Calculated properties

N dangling bond + H, backed by two Si, near the interface of Si3N4 on polar Al0.25Ga0.75N faces, Si3N4/Al0.25Ga0.75N interface #2 (N-polar, (000-1)), 3.4 Å on the amorphous Si3N4 side | HISS (remark: one site in one model; shallow levels aren't counted; a lower structure may be missing; a form with H as a separate proton is probably lower) | stable charge state for E_F from E_V to E_C in Al0.25Ga0.75N 0.00 e